Calculated properties

[RPBE//rev-vdW-DF2] *CH3C(O)CHCCHC + *O → *CH2C(O)CHCCHC + *OH on Ru(0001) (remark: not checked against measurements): reaction energy for separately adsorbed reactants and products = 0.57 eV
[ωB97M-V//r2SCAN+rVV10] six-coordinate site of α-AlF3(01-12), ligand transfer F* + Hhfac → hfac* + HF, which hands hfac to a top Al atom (originally bonded to 6 F), surface unit cell of 1.92 nm² (remark: r2SCAN+rVV10 missed its lab check on barriers): E(TS) − E(adsorbed state) = 1.41 eV, relative energy of the transition state, with the separated reactants as zero = -0.37 eV, reverse barrier from the adsorbed products = 1.74 eV
[TASK on r2SCAN geometries] P42/mnm SnO2 containing 5.7×10²⁰ H atoms/cm³ in place of 1.04% of the O atoms, non-SOC calculation, ordered array of neutral impurities, host at its undoped r2SCAN lattice constants (remark: not checked against measurements): electron Fermi energy (EF − Ec) with the donors replaced by host atoms and their electrons compensated by jellium = 0.829 eV
[r2SCAN+rVV10] Zn-doped monoclinic ZrO2 (P21/c) with Zn on 6.25% of cation sites and charge-compensating vacancies on 3.12% of O sites, relaxed lattice parameters and positions (zero stress), one Zr30Zn2O62 SQS, no configurational averaging: average dynamical charge of Zn, Born (transverse) = 2.43 e, average dynamical charge of Zr, Born (transverse) = 5.24 e, average dynamical charge of O, Born (transverse) = -2.62 e
[r2SCAN meta-GGA] amorphous InGaZnO4 (cooled at 270 K/ps), 24 In atoms, defect-free, quenched sample 1 (remark: such values missed their lab check, which had only other elements; a learned potential made the glass): mean absolute ¹¹⁵In NQCC (C_Q) over all In nuclei = 197 MHz, mean indium-115 quadrupolar coupling magnitude C_Q for the 11 atoms with 5 oxygen nearest neighbours = 205 MHz, mean indium-115 quadrupolar coupling magnitude C_Q for the 12 atoms with 6 oxygen nearest neighbours = 190 MHz
[r2SCAN-D4/SMD//B3LYP-D4] the aqueous cleavage of the Si-O bond of Si(OSiH3)3-OH (a cluster model of SiO2) by H2SO4, 3 further explicit waters, etchant at 1 mol/L, its parts already together, associative path (remark: this method missed its lab check): reactant-complex free energy at 25 °C, referenced to the free reactants = 19.9 kJ/mol, activation free energy ΔG‡ from the isolated reactants to TS1 at 25 °C (H transfer with formation of the Si-O bond) = 77.5 kJ/mol, G(adduct intermediate) − G(separated reactants) at 25 °C = 67.2 kJ/mol, Gibbs free energy of TS2 (Si–O bond cleavage with H transfer) relative to the separated reactants at 25 °C = 69.0 kJ/mol, G(product complex) − G(separated reactants) at 25 °C = 19.3 kJ/mol
[DFT (PBEsol)] wurtzite AlN with Zn on 8.33% of the cation sites and Sn on 8.33% of the cation sites, stress-free, one quasi-random Al40Zn4Sn4N48 cell, single domain (remark: not checked against measurements): e33 = 1.62 C/m², e31 = -0.66 C/m², e15 = -0.38 C/m², effective piezoelectric stress coefficient e31,f of a clamped film = -1.18 C/m²
[r2SCAN ΔSCF on r2SCAN+rVV10 geometries] Si(100)-(2×1) with one OH and one H coadsorbed on each dimer in a non-alternating arrangement along the row, Si atom (in Cl2HSi; bonded to H and 2 Cl, and to O of the surface) of reacted SiHCl3 (split into Cl2H2OSi (with OH from the slab, with no bond to the surface) and Cl (on Si)), adsorbed at an areal density of 0.85/nm² (remark: its lab check passed, but had no case like this; other products may be lower): EB(Si 2p3/2) (adsorbate-free surface E_vac = 0, calibrated to one experimental line) = 107.38 eV, Si 2p3/2 binding energy shift relative to the substrate peak = 3.81 eV, initial-state Si 2p3/2 chemical shift referenced to the substrate signal = 1.55 eV, final-state component of the Si 2p3/2 CLS (referenced to the substrate line) = 2.26 eV
[rev-vdW-DF2] CHC on I/Ir(111) at an I precoverage of 3.9 atoms/nm², 1.03 nm² surface supercell (remark: this method missed its lab check on clean surfaces): formation energy ΔEf with respect to gaseous CH4 and H2 = 3.09 eV, shift in adsorption energy vs. the clean surface (positive if weaker) = 0.59 eV
[r2SCAN with HSE06 band edges + a polaron self-interaction correction] ScAl7N8 in Cm, magnesium on the scandium site (MgSc), ordered alloy, under the most favorable growth conditions for the defect, Δμ_Mg = -0.85 eV and Δμ_Sc = -3.33 eV relative to the elemental phases (remark: the host itself is unstable; the chemical potentials are unsure; not checked against measurements): formation energy in the 0 charge state with the Fermi level at the valence band maximum = 0.88 eV
[RPBE ΔSCF on r2SCAN+rVV10 geometries] adsorbate-free Co (0001) facet, Si atom (in C6H15NSi; bonded to H and N, and to 3 Co of the surface) of reacted SiH3(NiPr2) (split into C6H15NSi (on Co) and 2 × H (on Co)), adsorbed at an areal density of 1.19/nm² (remark: not checked against measurements; other products may be lower): Si 2p3/2 core-level shift (CLS) referenced to Si coordinated by 3 H and N in gas-phase SiH3(NiPr2), aligned to the vacuum level by adding the adsorbate-free surface's work function = -1.81 eV
[r2SCAN+rVV10] single Ru atom on unsupported graphene with a six-carbon hole (one ring) functionalized with H, one per rim atom on all 6 rim atoms (remark: this method missed its lab check; a lower state that displaces an atom of the sheet isn't counted; a site away from the opening is lower): binding energy at the most stable site, relative to the free atom (positive = bound) = 1.72 eV, formation energy at the most stable site, referenced to bulk Ru = 4.95 eV, ΔE_min (ref. adatom on pristine sheet) = -0.28 eV
[transition-state theory on rev-vdW-DF2//r2SCAN+rVV10] bare (110) face of molybdenum, reaction MoCl5 → MoCl4* + Cl* at a full inhibitor layer of pivalic acid (bound by tBuCOOH → C5H9O* + O* + ½ H2; 2.6 per nm²), supercell area 1.54 nm², p_gas = 10 Pa (remark: not checked against measurements; from a constrained structure, not a true saddle; the adsorbed precursor is ionized, so this holds only at about one per cell; the inhibitors move aside, over an unknown barrier; the top may be a constrained point on the way into the layer; with estimated vibrations): Arrhenius activation energy of the reaction from the adsorbed state at 400 °C = 0.32 eV, log10 k_fwd (k_fwd in s⁻¹, adsorbed reactant) at 400 °C = 9.8, log10 of the site-normalized forward reaction rate in s⁻¹ at 400 °C, treating the reaction as irreversible = 2.0
[HSE06+D3(BJ)//r2SCAN+rVV10] a 2-atom Ir cluster on α-cristobalite SiO2(101) with 4.9 NH2 per nm², unreacted with the surface (remark: the same calculation in r2SCAN+rVV10 missed its lab check; may include a change of the surface itself; rests on an intact structure that is metastable against reacting with the surface; the surface is metastable, as it has a lower form): energy of the heaped or upright form less the flat-lying form = 0.22 eV
[DD-RSH-CAM] HfO2 in Pca21, S on O's site, on the 4a site with 3 Hf + 1 O neighbours at a mean 2.21 Å: (4+/2+) transition level above the valence band = 2.00 eV, (4+/2+) transition level below the conduction band = 5.10 eV, (2+/0) transition level above the valence band = 2.60 eV, (2+/0) transition level below the conduction band = 4.50 eV
[ωB97X-D3(BJ)] gas-phase protolysis Cu(acac)2 + HI → Cu(acac)I + Hacac, Hacac: acetylacetone (enol), acac: acetylacetonate: length of the newly formed Cu–I bond in the first product = 2.40 Å, BO_Mayer(Cu–I) of the new bond in product 1 = 1.16, Cu Hirshfeld charge (first product) = 0.54 e, distance between the newly bonded H and O atoms in the second product = 1.01 Å, MBO of the newly formed H–O bond in product 2 = 0.86
[r2SCAN+rVV10] 2-atom Cu cluster on bare C54-TiSi2(001), minimum-energy geometry found, adsorbate–surface reaction allowed (remark: this method missed its lab check; it reacts with the surface, and a lower structure may well be missing; the thin slab distorts; the surface is metastable, as it has a lower form): energy per metal atom referenced to the bulk phase of the metal = 0.04 eV, Eb = (E_slab + n E_atom − E_cluster/slab)/n = 4.10 eV
[HSE06-D3(BJ)//r2SCAN+rVV10] AlN(0001) with 0.75 ML NH2 + 0.25 ML NH3 on the surface Al atoms, reaction N-H* + MoOCl4 → N-MoCl4(OH)*, 1.00 nm² surface unit cell (remark: not checked against measurements; other bonds change too; the polar slab has an unscreened field): reaction energy from the separated reactants to the adsorbed products, with the surface annealed = -1.00 eV
[rev-vdW-DF2] SiCl2I2* → SiClI2* + Cl* on the Si-terminated tetragonal MoSi2(112) surface (remark: this method missed its lab check; an adsorbate has partly split; the path may rise further; the barrier may be far too high, as the path may not begin at the reactant's lowest pose; only an estimate, as no saddle converged): forward activation barrier from the adsorbed reactant = 0.45 eV
[ωB97M-V//ωB97X-D3(BJ)] reaction CoCl2(PH3)⁺(g) → CoCl2(g) + PH3⁺(g) (remark: not checked against measurements; a ground state's spin is unsure): dissociation energy (T = 0 K) = 1.12 eV
[transition-state theory on optB88-vdW//r2SCAN+rVV10] clean TiN(100), MoF6 adsorbed on a full inhibitor layer of butylphosphonic acid (bound by BuPO3H2 → PC4H10O3* + ½ H2; 5.6 per nm²), 1.78 nm² surface unit cell (remark: not checked against measurements; the adsorbed precursor is ionized, so this holds only at about one per cell; with estimated vibrations): Arrhenius activation energy Ea,des for desorption of the intact molecule, T = 400 °C = 1.01 eV, log10 of the molecular desorption rate constant in s⁻¹ at 250 °C = 5.5, log10 of the molecular desorption rate constant in s⁻¹ at 400 °C = 7.8, log10 of the molecular desorption rate constant in s⁻¹ at 550 °C = 9.1
[PBE0-D3(BJ)//ωB97X-D3(BJ)] gas-phase ion-pair formation e⁻ + RuCp(allyl) → RuCp⁺ + allyl⁻ + e⁻ (remark: not checked against measurements): thermochemical threshold Eth(0 K) = 9.13 eV
[scalar-relativistic r2SCAN] zinc–hafnium neutral-atom pair in isolation, most stable electronic state found: highest occupied molecular orbital (HOMO) energy at r = 1.4 Å = -4.27 eV, highest occupied molecular orbital (HOMO) energy at r = 1.5 Å = -4.21 eV, highest occupied molecular orbital (HOMO) energy at r = 1.6 Å = -3.98 eV, highest occupied molecular orbital (HOMO) energy at r = 1.8 Å = -3.66 eV, highest occupied molecular orbital (HOMO) energy at r = 2 Å = -3.49 eV, highest occupied molecular orbital (HOMO) energy at r = 2.2 Å = -4.36 eV
[ωB97X-D3(BJ)] gaseous Be(OH)2⁺, doublet, cation of: dihydroxoberyllium: Be Hirshfeld charge = 0.67 e, minimum Hirshfeld fragment charge q(OH) of one hydroxo ligand = -0.05 e, highest Hirshfeld charge on an OH ligand = 0.38 e, Hirshfeld spin population ρ_spin(Be) = 0.01, minimum hydroxo ligand spin population (Hirshfeld) = 0.12, max. Hirshfeld spin on one OH ligand = 0.87